When the reaction Ru(EtCp)(NC4H4) → Ru(EtCp)* + NC4H4* (Ru(EtCp)(NC4H4) = (ethylcyclopentadienyl)(pyrrolyl)ruthenium) on bare Co(0001) surface (at a gas pressure of 10 Pa, in a 0.84 nm² simulation cell) is calculated with transition-state theory on optB88-vdW//r²SCAN+rVV10 (remark: r2SCAN+rVV10 missed its lab check on sticking probabilities; crowded by its periodic images; from a constrained structure, not a true saddle; the adsorbed molecule has a nearly broken bond; with estimated vibrations), the log k (base 10, k in s⁻¹) for the surface reaction from the adsorbed state at 250 °C is 5.2.